pristine Ir(111), ordered monolayer of the carboxylic acid C13H10O2 (R-COOH → RCOO* + ½ H2, R = biphenyl-4-yl), 5.24 × 10¹⁴ molecules/cm², 2 per cell by rev-vdW-DF2 (remark: this kind of calculation missed its lab check; such tilts were far too large) => mean θ_tilt (tail axis to surface normal) 6 degrees